[DFT-HSE06] CaMgP [I4/mmm], (100) surface, 6.1 Å film (remark: doubtful: it includes the strain energy of another functional's geometry): surface energy γ = 1.05 J/m2
[PET-OMat-S (machine-learned potential)] (001) Ba2MnO4 surface [#139], 13.1 Å film (remark: not the ground state): surface energy γ = 0.28 J/m2
[DFT-HSE06] Tl2ReCl6 [Fm-3m], (111) surface, 5.6 Å film (remark: not the ground state): surface energy γ = 0.04 J/m2
[PET-MAD-S 1.6 (machine-learned potential)] (100) Na5BrI4 surface [#139], 9.0 Å film: surface energy γ = 0.24 J/m2
[DFT (LDA)] (110) Li2CaI4 surface [#12], 17.3 Å film (remark: doubtful: it includes the strain energy of another functional's geometry): surface energy γ = 0.24 J/m2
[DFT-HSE06] (010) double perovskite Ca2NiWO6 surface, 8.3 Å film: surface energy γ = 1.35 J/m2
[DFT-r2SCAN] NiAs-type ScTe [P63/mmc], (11-20) surface, 10.1 Å film: surface energy γ = 0.76 J/m2
[DFT-PBEsol] (100) PdCu8 surface [#139], 15.3 Å film: surface energy γ = 1.93 J/m2